First-principles data

r²SCAN+SOC predicts that p-type carriers in ZnWN2 (#194) (remark: The undoped crystal's own electrons and holes change the coefficient by 10 μV/K or more up to 10¹⁸ per cm³ at 600 K and up to 10¹⁹ at 900 K, and the second set's often at heavier doping and lower temperature too. Those values, of which some even have their sign reversed, hang on the gap, and on giving electrons and holes the same relaxation time. r2SCAN usually makes a gap too narrow. HSE06 gives these bands a gap of 0.95 eV) has a Seebeck coefficient at 900 K (doping 1e+18 per cm³) of -80 μV/K, a Seebeck coefficient at 900 K (doping 1e+19 per cm³) of 153 μV/K, a Seebeck coefficient at 900 K (doping 1e+20 per cm³) of 198 μV/K and a Seebeck coefficient at 900 K (doping 1e+21 per cm³) of 61 μV/K.
r²SCAN+SOC gives electrons as charge carriers in SiNF (#31) a Seebeck coefficient at 900 K (doping 1e+18 per cm³) of -693 μV/K, a Seebeck coefficient at 900 K (doping 1e+19 per cm³) of -495 μV/K, a Seebeck coefficient at 900 K (doping 1e+20 per cm³) of -297 μV/K and a Seebeck coefficient at 900 K (doping 1e+21 per cm³) of -110 μV/K.
r²SCAN+SOC predicts that electrons in In2SeS (R3m) (remark: The undoped crystal's own electrons and holes change the coefficient by 10 μV/K or more up to 10¹⁸ per cm³ at 300 K, up to 10¹⁹ at 600 K and up to 10²⁰ at 900 K, and the second set's often at heavier doping and lower temperature too. Those values hang on the gap, and on giving electrons and holes the same relaxation time. r2SCAN usually makes a gap too narrow. HSE06 gives these bands a gap of 0.49 eV) has a Seebeck coefficient at 900 K (doping 1e+18 per cm³) of -65 μV/K, a Seebeck coefficient at 900 K (doping 1e+19 per cm³) of -120 μV/K, a Seebeck coefficient at 900 K (doping 1e+20 per cm³) of -248 μV/K and a Seebeck coefficient at 900 K (doping 1e+21 per cm³) of -123 μV/K.
HSE06+SOC gives p-type carriers in L11 silver antimony telluride a Seebeck coefficient at 900 K (doping 1e+18 per cm³) of 19 μV/K, a Seebeck coefficient at 900 K (doping 1e+19 per cm³) of 20 μV/K, a Seebeck coefficient at 900 K (doping 1e+20 per cm³) of 34 μV/K and a Seebeck coefficient at 900 K (doping 1e+21 per cm³) of 80 μV/K.
r²SCAN+SOC gives electrons as charge carriers in Ba2PN3 (#2) a Seebeck coefficient at 900 K (doping 1e+18 per cm³) of -700 μV/K, a Seebeck coefficient at 900 K (doping 1e+19 per cm³) of -502 μV/K, a Seebeck coefficient at 900 K (doping 1e+20 per cm³) of -308 μV/K and a Seebeck coefficient at 900 K (doping 1e+21 per cm³) of -137 μV/K.
HSE06+SOC gives electrons as charge carriers in Ag3ZrF7 (#8) a Seebeck coefficient at 900 K (doping 1e+18 per cm³) of -591 μV/K, a Seebeck coefficient at 900 K (doping 1e+19 per cm³) of -394 μV/K, a Seebeck coefficient at 900 K (doping 1e+20 per cm³) of -204 μV/K and a Seebeck coefficient at 900 K (doping 1e+21 per cm³) of -64 μV/K.
HSE06+SOC gives electrons as charge carriers in indium monosulfide (#160) a Seebeck coefficient at 900 K (doping 1e+18 per cm³) of -432 μV/K, a Seebeck coefficient at 900 K (doping 1e+19 per cm³) of -242 μV/K and a Seebeck coefficient at 900 K (doping 1e+20 per cm³) of -116 μV/K.
r²SCAN+SOC gives electrons as charge carriers in Ba2YInO5 (#36) a Seebeck coefficient at 900 K (doping 1e+18 per cm³) of -529 μV/K, a Seebeck coefficient at 900 K (doping 1e+19 per cm³) of -332 μV/K and a Seebeck coefficient at 900 K (doping 1e+20 per cm³) of -153 μV/K.
r²SCAN+SOC gives p-type carriers in ordered Sr0.5Ca0.5F2 (#166) a Seebeck coefficient at 900 K (doping 1e+18 per cm³) of 886 μV/K, a Seebeck coefficient at 900 K (doping 1e+19 per cm³) of 688 μV/K, a Seebeck coefficient at 900 K (doping 1e+20 per cm³) of 490 μV/K and a Seebeck coefficient at 900 K (doping 1e+21 per cm³) of 292 μV/K.
r²SCAN+SOC predicts that electrons as charge carriers in AgCd2AlTe4 (#121) has a Seebeck coefficient at 900 K (doping 1e+18 per cm³) of -375 μV/K, a Seebeck coefficient at 900 K (doping 1e+19 per cm³) of -191 μV/K and a Seebeck coefficient at 900 K (doping 1e+20 per cm³) of -84 μV/K.
HSE06+SOC predicts that p-type carriers in silver bismuth sulfide (#166) has a Seebeck coefficient at 900 K (doping 1e+18 per cm³) of 246 μV/K, a Seebeck coefficient at 900 K (doping 1e+19 per cm³) of 491 μV/K, a Seebeck coefficient at 900 K (doping 1e+20 per cm³) of 343 μV/K and a Seebeck coefficient at 900 K (doping 1e+21 per cm³) of 160 μV/K.
HSE06+SOC predicts that electrons in LaH3 (Fm-3m) has a Seebeck coefficient at 900 K (doping 1e+18 per cm³) of -11 μV/K, a Seebeck coefficient at 900 K (doping 1e+19 per cm³) of -72 μV/K, a Seebeck coefficient at 900 K (doping 1e+20 per cm³) of -308 μV/K and a Seebeck coefficient at 900 K (doping 1e+21 per cm³) of -194 μV/K.
HSE06+SOC predicts that electrons as charge carriers in calcite-type zinc carbonate has a Seebeck coefficient at 900 K (doping 1e+18 per cm³) of -654 μV/K, a Seebeck coefficient at 900 K (doping 1e+19 per cm³) of -456 μV/K, a Seebeck coefficient at 900 K (doping 1e+20 per cm³) of -262 μV/K and a Seebeck coefficient at 900 K (doping 1e+21 per cm³) of -101 μV/K.
r²SCAN+SOC predicts that p-type carriers in cubic double perovskite barium magnesium tungstate has a Seebeck coefficient at 900 K (doping 1e+18 per cm³) of 860 μV/K, a Seebeck coefficient at 900 K (doping 1e+19 per cm³) of 662 μV/K, a Seebeck coefficient at 900 K (doping 1e+20 per cm³) of 464 μV/K and a Seebeck coefficient at 900 K (doping 1e+21 per cm³) of 266 μV/K.
HSE06+SOC predicts that electrons as charge carriers in BiScSe3 (#11) has a Seebeck coefficient at 900 K (doping 1e+18 per cm³) of -401 μV/K, a Seebeck coefficient at 900 K (doping 1e+19 per cm³) of -385 μV/K, a Seebeck coefficient at 900 K (doping 1e+20 per cm³) of -201 μV/K and a Seebeck coefficient at 900 K (doping 1e+21 per cm³) of -54 μV/K.
HSE06+SOC predicts that electrons as charge carriers in Ba2SrO3 (#71) has a Seebeck coefficient at 900 K (doping 1e+18 per cm³) of -648 μV/K, a Seebeck coefficient at 900 K (doping 1e+19 per cm³) of -450 μV/K, a Seebeck coefficient at 900 K (doping 1e+20 per cm³) of -258 μV/K and a Seebeck coefficient at 900 K (doping 1e+21 per cm³) of -96 μV/K.
r²SCAN+SOC predicts that p-type carriers in Sr3Mo2N6 (#44) (remark: The undoped crystal's own electrons and holes change the coefficient by 10 μV/K or more up to 10¹⁸ per cm³ at 900 K, and the second set's often at heavier doping and lower temperature too. Those values hang on the gap, and on giving electrons and holes the same relaxation time. r2SCAN usually makes a gap too narrow. HSE06 gives these bands a gap of 2.00 eV) has a Seebeck coefficient at 900 K (doping 1e+18 per cm³) of 754 μV/K, a Seebeck coefficient at 900 K (doping 1e+19 per cm³) of 571 μV/K, a Seebeck coefficient at 900 K (doping 1e+20 per cm³) of 373 μV/K and a Seebeck coefficient at 900 K (doping 1e+21 per cm³) of 181 μV/K.
HSE06+SOC gives electrons in Sr5Ge2N6 (C2/c) a Seebeck coefficient at 900 K (doping 1e+18 per cm³) of -483 μV/K, a Seebeck coefficient at 900 K (doping 1e+19 per cm³) of -288 μV/K and a Seebeck coefficient at 900 K (doping 1e+20 per cm³) of -115 μV/K.
HSE06+SOC gives electrons as charge carriers in BaAs2O6 (#162) a Seebeck coefficient at 900 K (doping 1e+18 per cm³) of -540 μV/K, a Seebeck coefficient at 900 K (doping 1e+19 per cm³) of -344 μV/K and a Seebeck coefficient at 900 K (doping 1e+20 per cm³) of -162 μV/K.
HSE06 hybrid DFT predicts that electrons as charge carriers in TlErS2 (#166) has a Seebeck coefficient at 900 K (doping 1e+18 per cm³) of -709 μV/K, a Seebeck coefficient at 900 K (doping 1e+19 per cm³) of -510 μV/K, a Seebeck coefficient at 900 K (doping 1e+20 per cm³) of -314 μV/K and a Seebeck coefficient at 900 K (doping 1e+21 per cm³) of -134 μV/K.
HSE06+SOC predicts that electrons as charge carriers in cubic cesium silver bismuth chloride has a Seebeck coefficient at 900 K (doping 1e+18 per cm³) of -692 μV/K, a Seebeck coefficient at 900 K (doping 1e+19 per cm³) of -493 μV/K, a Seebeck coefficient at 900 K (doping 1e+20 per cm³) of -296 μV/K and a Seebeck coefficient at 900 K (doping 1e+21 per cm³) of -101 μV/K.
HSE06+SOC gives p-type carriers in B2CS (#122) a Seebeck coefficient at 900 K (doping 1e+18 per cm³) of 630 μV/K, a Seebeck coefficient at 900 K (doping 1e+19 per cm³) of 432 μV/K, a Seebeck coefficient at 900 K (doping 1e+20 per cm³) of 243 μV/K and a Seebeck coefficient at 900 K (doping 1e+21 per cm³) of 102 μV/K.
r²SCAN+SOC gives electrons as charge carriers in strontium peroxide (#15) a Seebeck coefficient at 900 K (doping 1e+18 per cm³) of -714 μV/K, a Seebeck coefficient at 900 K (doping 1e+19 per cm³) of -516 μV/K, a Seebeck coefficient at 900 K (doping 1e+20 per cm³) of -319 μV/K and a Seebeck coefficient at 900 K (doping 1e+21 per cm³) of -140 μV/K.
r²SCAN+SOC gives p-type carriers in triclinic CaSi2O5 a Seebeck coefficient at 900 K (doping 1e+18 per cm³) of 774 μV/K, a Seebeck coefficient at 900 K (doping 1e+19 per cm³) of 576 μV/K, a Seebeck coefficient at 900 K (doping 1e+20 per cm³) of 378 μV/K and a Seebeck coefficient at 900 K (doping 1e+21 per cm³) of 181 μV/K.
HSE06+SOC predicts that holes in AgHgVO4 (C2) has a Seebeck coefficient at 900 K (doping 1e+18 per cm³) of 770 μV/K, a Seebeck coefficient at 900 K (doping 1e+19 per cm³) of 572 μV/K, a Seebeck coefficient at 900 K (doping 1e+20 per cm³) of 374 μV/K and a Seebeck coefficient at 900 K (doping 1e+21 per cm³) of 178 μV/K.
HSE06+SOC gives electrons as charge carriers in Li4(OH)3Cl (#11) a Seebeck coefficient at 900 K (doping 1e+18 per cm³) of -574 μV/K, a Seebeck coefficient at 900 K (doping 1e+19 per cm³) of -377 μV/K and a Seebeck coefficient at 900 K (doping 1e+20 per cm³) of -189 μV/K.
r²SCAN+SOC predicts that electrons as charge carriers in BaSc2S4 (#62) has a Seebeck coefficient at 900 K (doping 1e+18 per cm³) of -592 μV/K, a Seebeck coefficient at 900 K (doping 1e+19 per cm³) of -395 μV/K, a Seebeck coefficient at 900 K (doping 1e+20 per cm³) of -205 μV/K and a Seebeck coefficient at 900 K (doping 1e+21 per cm³) of -73 μV/K.
r²SCAN+SOC gives electrons as charge carriers in CaIn2As2 (#166) (remark: The undoped crystal's own electrons and holes change the coefficient by 10 μV/K or more up to 10¹⁸ per cm³ at 600 K and up to 10¹⁹ at 900 K, and the second set's often at heavier doping and lower temperature too. Those values hang on the gap, and on giving electrons and holes the same relaxation time. r2SCAN usually makes a gap too narrow. HSE06 gives these bands a gap of 0.45 eV) a Seebeck coefficient at 900 K (doping 1e+18 per cm³) of -94 μV/K, a Seebeck coefficient at 900 K (doping 1e+19 per cm³) of -277 μV/K and a Seebeck coefficient at 900 K (doping 1e+20 per cm³) of -171 μV/K.
r²SCAN+SOC predicts that p-type carriers in Ca2AlF7 (#62) (remark: The holes are so heavy that they may hop rather than move in bands, which the calculation assumes) has a Seebeck coefficient at 900 K (doping 1e+18 per cm³) of 873 μV/K, a Seebeck coefficient at 900 K (doping 1e+19 per cm³) of 675 μV/K, a Seebeck coefficient at 900 K (doping 1e+20 per cm³) of 476 μV/K and a Seebeck coefficient at 900 K (doping 1e+21 per cm³) of 278 μV/K.
r²SCAN+SOC gives electrons as charge carriers in CsNdO2 (#194) a Seebeck coefficient at 900 K (doping 1e+18 per cm³) of -664 μV/K, a Seebeck coefficient at 900 K (doping 1e+19 per cm³) of -466 μV/K, a Seebeck coefficient at 900 K (doping 1e+20 per cm³) of -271 μV/K and a Seebeck coefficient at 900 K (doping 1e+21 per cm³) of -102 μV/K.
HSE06+SOC gives holes in W3MoSe8 (P-6m2) a Seebeck coefficient at 900 K (doping 1e+18 per cm³) of 656 μV/K, a Seebeck coefficient at 900 K (doping 1e+19 per cm³) of 463 μV/K, a Seebeck coefficient at 900 K (doping 1e+20 per cm³) of 266 μV/K and a Seebeck coefficient at 900 K (doping 1e+21 per cm³) of 92 μV/K.
r²SCAN+SOC predicts that electrons as charge carriers in Ca3Zr2O7 (#63) has a Seebeck coefficient at 900 K (doping 1e+18 per cm³) of -636 μV/K, a Seebeck coefficient at 900 K (doping 1e+19 per cm³) of -438 μV/K, a Seebeck coefficient at 900 K (doping 1e+20 per cm³) of -245 μV/K and a Seebeck coefficient at 900 K (doping 1e+21 per cm³) of -85 μV/K.